First-principles data

The reaction S-S + HCl → S-Cl + H-S of one molecule with one S-S bond in amorphous GeS2 (at one 2.06 Å bond picked for a low transition state, with the attacked S bonded to 1 S and 1 Ge, and the leaving S to 2 S at an angle of 107° to the bond) was studied in r²SCAN+rVV10 (remark: barely checked against measurements; a learned potential made the glass; probably about 0.2 eV too low, to judge by coupled cluster on molecules; the highest of 3 saddles; a higher saddle may lie on the way), where its TS energy (relative to the isolated molecule and bare glass) equals 1.07 eV and its activation energy Ea from the lowest-energy pre-reaction state at the bond equals 1.23 eV.

Within r²SCAN+rVV10, the etch step (*N)3Si(NH2) + HF(g) + NH3(g) → (*N)3SiF + NH3(g) + NH3(g) (HF replacing NH2, with NH3 as the proton's relay) on NH2/NH-terminated a-Si3N4 (4.3 NH2 nm⁻², 4.3 NH nm⁻²) (Si site, reactant r(Si-N) = 1.73, 1.73, 1.79, 1.79 Å, rupture of the 1.73 Å bond, A_cell = 1.16 nm²) (remark: this method missed its lab check on barriers; its edge-sharing tetrahedra may be unusually reactive; one patch of a glass that a learned potential made; one site of one small amorphous model; the surface is metastable, as it has a lower form) is found to have a transition-state energy minus the sum of the isolated reactant energies of -0.41 eV and a reverse barrier from the adsorbed products of 1.33 eV.

Within rev-vdW-DF2//r²SCAN+rVV10, the reaction N-H* + Si2Cl6 → N-Si(SiCl3)Cl2* + HCl (first ligand exchange; SiCl3 = trichlorosilyl) on dimerized silicon (100)-(2×1) whose dimers each carry one hydrogen atom and one NH2 group, the latter always on the same side of the row (in-plane supercell area of 1.18 nm²) (remark: r2SCAN+rVV10 missed its lab check on barriers) is found to have an energy of the activated complex with the isolated reactants taken as zero of -0.37 eV and a reverse barrier from the adsorbed products of 0.73 eV.

Within PBE0-D3(BJ) on r²SCAN+rVV10 geometries, the reaction P=O + H2 → P(H)-OH of one molecule with one P=O bond in phosphosilicate glass with one P to eight Si (modelled as Si32P4O74) (at one 1.45 Å bond picked for a low product, with the attacked P bonded to 4 O, and the double bond's O to 1 P) (remark: barely checked against measurements; the glass is a bond-switching model; other bonds change too; probably about 0.2 eV too low, to judge by coupled cluster on molecules; the highest of 2 saddles; a higher saddle may lie on the way) is found to have a TS energy (relative to the isolated molecule and bare glass) of 1.60 eV and an activation energy Ea from the lowest-energy pre-reaction state at the bond of 1.71 eV.